DFT results

RPBE gives Nd3CuAl5 (P2/m) (compare: mixture) (remark: 4f levels left out) a RPBE band gap of 0.00 eV.

RPBE predicts that ε-dititanium nitride (compare: elements) has a RPBE band gap of 0.00 eV.